Calculated properties

Task: estimate the r2SCAN result for Sc3In2GaN6 in C2 (remark: doubtful: it includes the strain energy of another functional's geometry).
Answer: mixing energy relative to ScInN2 and ScGaN2 in the C2 structure 13.67 meV per atom